DFT results

r2SCAN+U+V (U and V by linear response) run on RbMnI3 (Imma, orthorhombic), element: Mn finished: largest moment of an atom by r2SCAN+U+V = 4.68 μB
r2SCAN+U+V (U and V by linear response) run on MnSiN2 (P41212), element: Mn finished: largest moment of an atom by r2SCAN+U+V = 4.11 μB
r2SCAN+U+V (U and V by linear response) run on LuFe2O4 (Pm, monoclinic) finished: largest moment of an atom by r2SCAN+U+V = 3.94 μB
r2SCAN+U+V (U and V by linear response) run on FeAlBO4 (Pnma, orthorhombic), element: Fe finished: largest moment of an atom by r2SCAN+U+V = 3.49 μB
r2SCAN+U+V (U and V by linear response) run on CuMn2F6 (P2_1/c, monoclinic), element: Mn finished: largest moment of an atom by r2SCAN+U+V = 4.18 μB
r2SCAN+U+V (U and V by linear response) run on Mn2(OH)3I (P2_1/m, monoclinic) finished: largest moment of an atom by r2SCAN+U+V = 4.29 μB
r2SCAN+U+V (U and V by linear response) run on CrOF (Pmn2_1, orthorhombic), element: Cr finished: largest moment of an atom by r2SCAN+U+V = 2.39 μB
r2SCAN+U+V (U and V by linear response) run on Cs2InCrCl6 (Fm-3m), element: Cr finished: largest moment of an atom by r2SCAN+U+V = 3.00 μB
r2SCAN+U+V (U and V by linear response) run on WMoF6 (P4/mmm), element: W finished: largest moment of an atom by r2SCAN+U+V = 1.74 μB
r2SCAN+U+V (U and V by linear response) run on Mn4NBr5 (P-3m1, trigonal), element: Mn finished: largest moment of an atom by r2SCAN+U+V = 4.58 μB
r2SCAN+U+V (U and V by linear response) run on KPdCrF6 (F-43m), element: Pd finished: largest moment of an atom by r2SCAN+U+V = 2.48 μB
r2SCAN+U+V (U and V by linear response) run on NiMnS2 (P6_3mc, hexagonal), element: Ni finished: largest moment of an atom by r2SCAN+U+V = 4.45 μB